Calculated properties

## gaseous GaH3(PH3), name: trihydrido(phosphine)gallium
binary-encounter-Bethe (BEB) theory on G0W0 levels//ωB97X-D3(BJ) results
remark: not checked against measurements
total electron-impact ionization cross section at 100 eV: 8.99 Å²
total electron-impact ionization cross section at 200 eV: 7.01 Å²
total electron-impact ionization cross section at 500 eV: 4.21 Å²
total electron-impact ionization cross section at 1000 eV: 2.62 Å²

## gaseous BMe2(OiPr), name: isopropoxydimethylborane
binary-encounter-Bethe (BEB) theory on G0W0 levels//ωB97X-D3(BJ) results
remark: not checked against measurements
total electron-impact ionization cross section at 100 eV: 18.1 Å²
total electron-impact ionization cross section at 200 eV: 14.4 Å²
total electron-impact ionization cross section at 500 eV: 8.48 Å²
total electron-impact ionization cross section at 1000 eV: 5.14 Å²

## gaseous SbF4, name: antimony tetrafluoride
binary-encounter-Bethe (BEB) theory on G0W0 levels//ωB97X-D3(BJ) results
remark: not checked against measurements
total electron-impact ionization cross section at 100 eV: 8.03 Å²
total electron-impact ionization cross section at 200 eV: 7.29 Å²
total electron-impact ionization cross section at 500 eV: 4.78 Å²
total electron-impact ionization cross section at 1000 eV: 3.03 Å²

## gaseous Zn(CH2tBu)Cl, name: chloro(neopentyl)zinc
binary-encounter-Bethe (BEB) theory on G0W0 levels//ωB97X-D3(BJ) results
remark: not checked against measurements
total electron-impact ionization cross section at 100 eV: 20.1 Å²
total electron-impact ionization cross section at 200 eV: 16.3 Å²
total electron-impact ionization cross section at 500 eV: 9.86 Å²
total electron-impact ionization cross section at 1000 eV: 6.10 Å²

## gaseous BH2(vinyl), name: vinylborane
binary-encounter-Bethe (BEB) theory on G0W0 levels//ωB97X-D3(BJ) results
remark: not checked against measurements
total electron-impact ionization cross section at 100 eV: 7.57 Å²
total electron-impact ionization cross section at 200 eV: 5.88 Å²
total electron-impact ionization cross section at 500 eV: 3.39 Å²
total electron-impact ionization cross section at 1000 eV: 2.04 Å²

## gaseous NiHCl, name: chlorohydridonickel
binary-encounter-Bethe (BEB) theory on G0W0 levels//ωB97X-D3(BJ) results
remark: not checked against measurements
total electron-impact ionization cross section at 100 eV: 7.03 Å²
total electron-impact ionization cross section at 200 eV: 6.00 Å²
total electron-impact ionization cross section at 500 eV: 3.87 Å²
total electron-impact ionization cross section at 1000 eV: 2.46 Å²

## gaseous HCHO, name: formaldehyde
binary-encounter-Bethe (BEB) theory on G0W0 levels//ωB97X-D3(BJ) results
remark: not checked against measurements
total electron-impact ionization cross section at 100 eV: 4.03 Å²
total electron-impact ionization cross section at 200 eV: 3.40 Å²
total electron-impact ionization cross section at 500 eV: 2.09 Å²
total electron-impact ionization cross section at 1000 eV: 1.29 Å²

## gaseous NH2Cl, name: chloroamine
binary-encounter-Bethe (BEB) theory on G0W0 levels//ωB97X-D3(BJ) results
remark: not checked against measurements
total electron-impact ionization cross section at 100 eV: 6.02 Å²
total electron-impact ionization cross section at 200 eV: 4.76 Å²
total electron-impact ionization cross section at 500 eV: 2.78 Å²
total electron-impact ionization cross section at 1000 eV: 1.68 Å²

## gaseous CuCl(OH), name: chloro(hydroxo)copper
binary-encounter-Bethe (BEB) theory on G0W0 levels//ωB97X-D3(BJ) results
remark: not checked against measurements
total electron-impact ionization cross section at 100 eV: 8.28 Å²
total electron-impact ionization cross section at 200 eV: 7.35 Å²
total electron-impact ionization cross section at 500 eV: 4.88 Å²
total electron-impact ionization cross section at 1000 eV: 3.14 Å²

## gaseous TaCl4(OSiMe3), name: tetrachloro(trimethylsiloxo)tantalum
binary-encounter-Bethe (BEB) theory on G0W0 levels//ωB97X-D3(BJ) results
remark: not checked against measurements
total electron-impact ionization cross section at 100 eV: 30.8 Å²
total electron-impact ionization cross section at 200 eV: 24.1 Å²
total electron-impact ionization cross section at 500 eV: 13.9 Å²
total electron-impact ionization cross section at 1000 eV: 8.37 Å²

## gaseous SiCl3(NSi2H6), name: trichloro(disilylamino)silane
binary-encounter-Bethe (BEB) theory on G0W0 levels//ωB97X-D3(BJ) results
remark: not checked against measurements
total electron-impact ionization cross section at 100 eV: 21.8 Å²
total electron-impact ionization cross section at 200 eV: 16.6 Å²
total electron-impact ionization cross section at 500 eV: 9.42 Å²
total electron-impact ionization cross section at 1000 eV: 5.62 Å²

## gaseous NbO2F, name: fluorodioxoniobium
binary-encounter-Bethe (BEB) theory on G0W0 levels//ωB97X-D3(BJ) results
remark: not checked against measurements
total electron-impact ionization cross section at 100 eV: 8.81 Å²
total electron-impact ionization cross section at 200 eV: 7.67 Å²
total electron-impact ionization cross section at 500 eV: 4.86 Å²
total electron-impact ionization cross section at 1000 eV: 3.04 Å²

## gaseous CrO2HEt, name: ethylhydridodioxochromium
binary-encounter-Bethe (BEB) theory on G0W0 levels//ωB97X-D3(BJ) results
remark: not checked against measurements
total electron-impact ionization cross section at 100 eV: 12.6 Å²
total electron-impact ionization cross section at 200 eV: 10.7 Å²
total electron-impact ionization cross section at 500 eV: 6.59 Å²
total electron-impact ionization cross section at 1000 eV: 4.09 Å²

## gaseous MoO2(OMe)2, name: dimethoxodioxomolybdenum
binary-encounter-Bethe (BEB) theory on G0W0 levels//ωB97X-D3(BJ) results
remark: not checked against measurements
total electron-impact ionization cross section at 100 eV: 16.8 Å²
total electron-impact ionization cross section at 200 eV: 14.1 Å²
total electron-impact ionization cross section at 500 eV: 8.70 Å²
total electron-impact ionization cross section at 1000 eV: 5.37 Å²

## gaseous SiHEt3, name: triethylsilane
binary-encounter-Bethe (BEB) theory on G0W0 levels//ωB97X-D3(BJ) results
remark: not checked against measurements
total electron-impact ionization cross section at 100 eV: 21.4 Å²
total electron-impact ionization cross section at 200 eV: 16.5 Å²
total electron-impact ionization cross section at 500 eV: 9.50 Å²
total electron-impact ionization cross section at 1000 eV: 5.70 Å²

## gaseous AlMe2(OSiH3), name: dimethyl(siloxo)aluminium
binary-encounter-Bethe (BEB) theory on G0W0 levels//ωB97X-D3(BJ) results
remark: not checked against measurements
total electron-impact ionization cross section at 100 eV: 14.6 Å²
total electron-impact ionization cross section at 200 eV: 11.4 Å²
total electron-impact ionization cross section at 500 eV: 6.54 Å²
total electron-impact ionization cross section at 1000 eV: 3.93 Å²

## gaseous n-C3F7OCF=CF2, name: perfluoro(propyl vinyl ether)
binary-encounter-Bethe (BEB) theory on G0W0 levels//ωB97X-D3(BJ) results
remark: not checked against measurements
total electron-impact ionization cross section at 100 eV: 19.9 Å²
total electron-impact ionization cross section at 200 eV: 18.5 Å²
total electron-impact ionization cross section at 500 eV: 12.3 Å²
total electron-impact ionization cross section at 1000 eV: 7.90 Å²

## gaseous SiCl2(OH)2, name: dichlorodihydroxysilane
binary-encounter-Bethe (BEB) theory on G0W0 levels//ωB97X-D3(BJ) results
remark: not checked against measurements
total electron-impact ionization cross section at 100 eV: 12.5 Å²
total electron-impact ionization cross section at 200 eV: 10.1 Å²
total electron-impact ionization cross section at 500 eV: 5.98 Å²
total electron-impact ionization cross section at 1000 eV: 3.63 Å²

## gaseous AsCl2Br, name: bromodichloroarsine
binary-encounter-Bethe (BEB) theory on G0W0 levels//ωB97X-D3(BJ) results
remark: not checked against measurements
total electron-impact ionization cross section at 100 eV: 13.8 Å²
total electron-impact ionization cross section at 200 eV: 10.4 Å²
total electron-impact ionization cross section at 500 eV: 5.83 Å²
total electron-impact ionization cross section at 1000 eV: 3.47 Å²

## gaseous Hf(CF3)(OMe)3, name: trimethoxo(trifluoromethyl)hafnium
binary-encounter-Bethe (BEB) theory on G0W0 levels//ωB97X-D3(BJ) results
remark: not checked against measurements
total electron-impact ionization cross section at 100 eV: 23.6 Å²
total electron-impact ionization cross section at 200 eV: 20.0 Å²
total electron-impact ionization cross section at 500 eV: 12.5 Å²
total electron-impact ionization cross section at 1000 eV: 7.73 Å²

## gaseous MnF2, name: manganese difluoride
binary-encounter-Bethe (BEB) theory on G0W0 levels//ωB97X-D3(BJ) results
remark: not checked against measurements
total electron-impact ionization cross section at 100 eV: 6.03 Å²
total electron-impact ionization cross section at 200 eV: 5.62 Å²
total electron-impact ionization cross section at 500 eV: 3.81 Å²
total electron-impact ionization cross section at 1000 eV: 2.46 Å²

## gaseous HfOBr2, name: dibromooxohafnium
binary-encounter-Bethe (BEB) theory on G0W0 levels//ωB97X-D3(BJ) results
remark: not checked against measurements
total electron-impact ionization cross section at 100 eV: 13.5 Å²
total electron-impact ionization cross section at 200 eV: 10.5 Å²
total electron-impact ionization cross section at 500 eV: 6.07 Å²
total electron-impact ionization cross section at 1000 eV: 3.66 Å²

## gaseous BCl, name: boron monochloride
binary-encounter-Bethe (BEB) theory on G0W0 levels//ωB97X-D3(BJ) results
remark: not checked against measurements
total electron-impact ionization cross section at 100 eV: 4.96 Å²
total electron-impact ionization cross section at 200 eV: 3.79 Å²
total electron-impact ionization cross section at 500 eV: 2.16 Å²
total electron-impact ionization cross section at 1000 eV: 1.29 Å²

## gaseous CdH2, name: cadmium dihydride
binary-encounter-Bethe (BEB) theory on G0W0 levels//ωB97X-D3(BJ) results
remark: not checked against measurements
total electron-impact ionization cross section at 100 eV: 5.45 Å²
total electron-impact ionization cross section at 200 eV: 4.52 Å²
total electron-impact ionization cross section at 500 eV: 2.82 Å²
total electron-impact ionization cross section at 1000 eV: 1.77 Å²